DFT results

Calculations on polar orthorhombic (Pca21) Hf0.25Zr0.75O2 with Ce on 6.25% of the cation sites (stress-free, one quasi-random Zr23Hf7Ce2O64 cell, single domain, axis 1 the long one and 3 along the polarization as counted from fluorite) with r²SCAN (remark: not checked against measurements) yield a piezoelectric constant e33 of -1.52 C/m², a piezoelectric constant e31 of -1.88 C/m², a piezoelectric constant e32 of -1.80 C/m², a piezoelectric constant e15 of -0.27 C/m² and a piezoelectric constant e24 of 0.70 C/m².
Calculations on wurtzite ZnO with Mg on 16.7% of the cation sites ((0001) film at -2% biaxial strain, one quasi-random Zn40Mg8O48 cell, single domain) with LDA (remark: not checked against measurements) yield a piezoelectric constant e33 of 1.12 C/m², a piezoelectric constant e31 of -0.79 C/m², a piezoelectric constant e15 of -0.61 C/m² and a piezoelectric constant e31,f of a clamped film of -1.33 C/m².
With r²SCAN, we obtain for wurtzite-type GaN with boron substituted on 8.33% of the cation sites ((0001) film at -1% biaxial strain, one quasi-random Ga44B4N48 cell, single domain) (remark: not checked against measurements) a piezoelectric constant e33 of 0.33 C/m², a piezoelectric constant e31 of -0.46 C/m², a piezoelectric constant e15 of -0.30 C/m² and a piezoelectric constant e31,f of a clamped film of -0.54 C/m².
Calculations on wurtzite-type AlN with yttrium substituted on 8.33% of the cation sites ((0001) film at 0% biaxial strain, one quasi-random Al44Y4N48 cell, single domain) with r²SCAN (remark: not checked against measurements) yield a piezoelectric constant e33 of 1.66 C/m², a piezoelectric constant e31 of -0.64 C/m², a piezoelectric constant e15 of -0.33 C/m² and a piezoelectric constant e31,f of a clamped film of -1.21 C/m².
With HSE06, we obtain for Be,O-codoped wurtzite Al0.67Sc0.33N with 2.08% of the cation sites occupied by Be and 2.08% of the anion sites by O (stress-free, one quasi-random Al31Sc16BeN47O cell, single domain) (remark: not checked against measurements) a piezoelectric constant e33 of 2.57 C/m², a piezoelectric constant e31 of -0.69 C/m², a piezoelectric constant e15 of -0.22 C/m² and a piezoelectric constant e31,f of a clamped film of -2.32 C/m².
With HSE06, we obtain for wurtzite Al0.67Sc0.33N with Gd on 8.33% of the cation sites (stress-free, one quasi-random Al28Sc16Gd4N48 cell, single domain) (remark: not checked against measurements) a piezoelectric constant e33 of 2.50 C/m², a piezoelectric constant e31 of -0.69 C/m², a piezoelectric constant e15 of -0.28 C/m² and a piezoelectric constant e31,f of a clamped film of -2.31 C/m².
With LDA, we obtain for polar orthorhombic (Pca21) ZrO2 with Ge on 6.25% of the cation sites ((001) film at -3% biaxial strain, one quasi-random Zr30Ge2O64 cell, single domain, axis 1 the long one and 3 along the polarization as counted from fluorite) (remark: not checked against measurements) a piezoelectric constant e33 of -1.16 C/m², a piezoelectric constant e31 of -0.76 C/m², a piezoelectric constant e32 of -2.50 C/m², a piezoelectric constant e15 of 0.01 C/m² and a piezoelectric constant e24 of 1.04 C/m².
With PBEsol, we obtain for wurtzite-type Ga0.75Sc0.25N with gadolinium substituted on 12.5% of the cation sites (stress-free, one quasi-random Ga30Sc12Gd6N48 cell, single domain) (remark: not checked against measurements) a piezoelectric constant e33 of 2.14 C/m², a piezoelectric constant e31 of -0.61 C/m², a piezoelectric constant e15 of -0.25 C/m² and a piezoelectric constant e31,f of a clamped film of -1.91 C/m².
With LDA, we obtain for Pca2₁ ZrO2 with 3.12% Sr on cation sites, compensated by vacancies on 1.56% of O sites ((001) film at -1% biaxial strain, one quasi-random Zr31SrO63 cell, single domain, axis 1 the long one and 3 along the polarization as counted from fluorite) (remark: not checked against measurements) a piezoelectric constant e33 of -1.53 C/m², a piezoelectric constant e31 of -0.68 C/m², a piezoelectric constant e32 of -1.88 C/m², a piezoelectric constant e15 of -0.06 C/m² and a piezoelectric constant e24 of 0.77 C/m².
With LDA, we obtain for Al,F-codoped polar orthorhombic ZrO2 (Pca2₁) with Al on 12.5% of cation sites and F on 6.25% of anion sites (stress-free, one quasi-random Zr28Al4O60F4 cell, single domain, axis 1 the long one and 3 along the polarization as counted from fluorite) (remark: not checked against measurements; the polar phase is strongly distorted; a more distorted form of the stress-free polar phase is lower) a piezoelectric constant e33 of -2.79 C/m², a piezoelectric constant e31 of -3.40 C/m², a piezoelectric constant e32 of -2.98 C/m², a piezoelectric constant e15 of -0.34 C/m² and a piezoelectric constant e24 of 0.72 C/m².
Calculations on wurtzite-type AlN with indium substituted on 8.33% of the cation sites ((0001) film at +3% biaxial strain, one quasi-random Al44In4N48 cell, single domain) with PBEsol (remark: not checked against measurements) yield a piezoelectric constant e33 of 2.13 C/m², a piezoelectric constant e31 of -0.47 C/m², a piezoelectric constant e15 of -0.17 C/m² and a piezoelectric constant e31,f of a clamped film of -1.30 C/m².
With PBEsol, we obtain for wurtzite Al0.67Sc0.33N with La on 4.17% of the cation sites (stress-free, one quasi-random Al30Sc16La2N48 cell, single domain) (remark: not checked against measurements) a piezoelectric constant e33 of 2.64 C/m², a piezoelectric constant e31 of -0.71 C/m², a piezoelectric constant e15 of -0.34 C/m² and a piezoelectric constant e31,f of a clamped film of -2.51 C/m².
Calculations on polar orthorhombic (Pca21) HfO2 with Er on 6.25% of the cation sites and compensating vacancies on 1.56% of the O sites ((001) film at 0% biaxial strain, one quasi-random Hf30Er2O63 cell, single domain, axis 1 the long one and 3 along the polarization as counted from fluorite) with r²SCAN (remark: not checked against measurements) yield a piezoelectric constant e33 of -1.20 C/m², a piezoelectric constant e31 of -1.59 C/m², a piezoelectric constant e32 of -1.37 C/m², a piezoelectric constant e15 of -0.25 C/m² and a piezoelectric constant e24 of 0.59 C/m².
With r²SCAN+rVV10, we obtain for polar orthorhombic ZrO2 containing Ge on 6.25% of cation sites and uncompensated V_O on 3.12% of O sites (stress-free, one quasi-random Zr30Ge2O62 cell, single domain, axis 1 the long one and 3 along the polarization as counted from fluorite) (remark: not checked against measurements; functionals disagree widely) a piezoelectric constant e33 of -1.94 C/m².
Calculations on wurtzite AlN with Zn on 25% of the cation sites and Si on 25% of the cation sites (stress-free, one quasi-random Al24Zn12Si12N48 cell, single domain) with PBEsol (remark: not checked against measurements) yield a piezoelectric constant e33 of 1.15 C/m², a piezoelectric constant e31 of -0.50 C/m², a piezoelectric constant e15 of -0.33 C/m² and a piezoelectric constant e31,f of a clamped film of -0.82 C/m².
Calculations on wurtzite-type GaN with scandium substituted on 50% of the cation sites ((0001) film at +2% biaxial strain, one quasi-random Ga24Sc24N48 cell, single domain) with r²SCAN (remark: not checked against measurements) yield a piezoelectric constant e33 of 3.53 C/m², a piezoelectric constant e31 of -0.57 C/m², a piezoelectric constant e15 of -0.08 C/m² and a piezoelectric constant e31,f of a clamped film of -4.03 C/m².
With PBEsol, we obtain for Pca2₁ ZrO2 with 6.25% La on cation sites, compensated by vacancies on 1.56% of O sites ((001) film at +1% biaxial strain, one quasi-random Zr30La2O63 cell, single domain, axis 1 the long one and 3 along the polarization as counted from fluorite) (remark: not checked against measurements) a piezoelectric constant e33 of -1.84 C/m², a piezoelectric constant e31 of -2.07 C/m², a piezoelectric constant e32 of -1.89 C/m², a piezoelectric constant e15 of -0.44 C/m² and a piezoelectric constant e24 of 0.64 C/m².
With LDA, we obtain for Ca-Ti co-doped wurtzite GaN with 16.7% Ca and 16.7% Ti on the cation sites (stress-free, one quasi-random Ga32Ca8Ti8N48 cell, single domain) (remark: not checked against measurements) a piezoelectric constant e33 of 1.27 C/m², a piezoelectric constant e31 of -0.50 C/m², a piezoelectric constant e15 of -0.30 C/m² and a piezoelectric constant e31,f of a clamped film of -1.11 C/m².
Calculations on polar orthorhombic (Pca21) Hf0.5Zr0.5O2 with Zn on 3.12% of the cation sites and compensating vacancies on 1.56% of the O sites (stress-free, one quasi-random Zr16Hf15ZnO63 cell, single domain, axis 1 the long one and 3 along the polarization as counted from fluorite) with PBEsol (remark: not checked against measurements) yield a piezoelectric constant e33 of -1.31 C/m², a piezoelectric constant e31 of -1.48 C/m², a piezoelectric constant e32 of -1.59 C/m², a piezoelectric constant e15 of -0.21 C/m² and a piezoelectric constant e24 of 0.69 C/m².
Calculations on Pca2₁ Hf0.5Zr0.5O2 with 6.25% La on cation sites, compensated by vacancies on 1.56% of O sites ((001) film at -2% biaxial strain, one quasi-random Hf15Zr15La2O63 cell, single domain, axis 1 the long one and 3 along the polarization as counted from fluorite) with r²SCAN (remark: not checked against measurements; functionals disagree widely) yield a piezoelectric constant e33 of -0.63 C/m².
Calculations on wurtzite AlN with Zn on 4.17% of the cation sites and Si on 4.17% of the cation sites (stress-free, one quasi-random Al44Zn2Si2N48 cell, single domain) with HSE06 (remark: not checked against measurements) yield a piezoelectric constant e33 of 1.47 C/m², a piezoelectric constant e31 of -0.59 C/m², a piezoelectric constant e15 of -0.32 C/m² and a piezoelectric constant e31,f of a clamped film of -1.01 C/m².
With r²SCAN+rVV10, we obtain for polar orthorhombic (Pca21) HfO2 with Y on 12.5% of the cation sites and compensating vacancies on 3.12% of the O sites, with the dopants filling adjacent cation planes in turn, normal to the polar phase's c axis (stress-free, Hf28Y4O62 cell, single domain, axis 1 the long one and 3 along the polarization as counted from fluorite) (remark: not checked against measurements; a more distorted form of the stress-free polar phase is lower) a piezoelectric constant e33 of -1.13 C/m², a piezoelectric constant e31 of -1.07 C/m², a piezoelectric constant e32 of -1.06 C/m², a piezoelectric constant e15 of -0.05 C/m² and a piezoelectric constant e24 of 0.57 C/m².
With PBEsol, we obtain for Pca2₁ Hf0.5Zr0.5O2 with 6.25% Al on cation sites, compensated by vacancies on 1.56% of O sites ((111) film at +1% biaxial strain, one quasi-random Hf15Zr15Al2O63 cell, single domain, axis 1 the long one and 3 along the polarization as counted from fluorite) (remark: not checked against measurements) a piezoelectric constant e33 of -1.25 C/m², a piezoelectric constant e31 of -1.96 C/m², a piezoelectric constant e32 of -1.71 C/m², a piezoelectric constant e15 of -0.35 C/m² and a piezoelectric constant e24 of 0.91 C/m².
Calculations on wurtzite-type GaN with yttrium substituted on 8.33% of the cation sites ((0001) film at +1% biaxial strain, one quasi-random Ga44Y4N48 cell, single domain) with LDA (remark: not checked against measurements) yield a piezoelectric constant e33 of 1.34 C/m², a piezoelectric constant e31 of -0.46 C/m², a piezoelectric constant e15 of -0.28 C/m² and a piezoelectric constant e31,f of a clamped film of -0.91 C/m².